Simulation summary

(100) Ti₃CN₂ surface [C2/m, #12], 13.5 Å thick film; PBEsol; near-Fermi-level density of states (DOS, window half-width ≈ 0.2 eV): 0.339 states/eV per atom
Al5GaSe4S2, sheet; PET-OMat-S (machine-learned potential); alloy formation energy referenced to the corresponding Ga₃Se₂S and Al₃Se₂S sheets: 0.858 meV per atom
FePtSb [P6̄2m, #189]; PBEsol; total magnetic moment per atom: 0.89 Bohr magnetons per atom
Ba₄ZrTiSn₂O₁₂ [I4/mmm, #139]; rigid-ion Morse (force field); polycrystalline transverse sound velocity: 3.707 km/s; Debye characteristic temperature from elastic data: 510.4 K
SnGeSeTe [R3m, #160]; MACE-MPA-0 (machine-learned potential) (remark: without LO-TO splitting); highest phonon wavenumber at q = 0 (without LO–TO splitting): 168 cm⁻¹
Pd5InP [P4/mmm], S substituting for P, 1 in 4; MACE-MPA-0 (machine-learned potential); substitution energy E_sub: 1.28 eV
TaW₂N₃ [P6̄m2, #187], neutral W vacancy (V_W), 24 atoms/cell; PBE; average outward displacement of the defect's nearest neighbors: 0.046 Å; largest displacement of a host atom: 0.098 Å
BeZnO2 [I-42d], (110) surface, 4.5 Å film; PBEsol; mean distance to the closest neighbouring atom: 1.641 Å; distance between the top and bottom atomic planes of the slab: 3.330 Å; shortest interatomic distance: 1.532 Å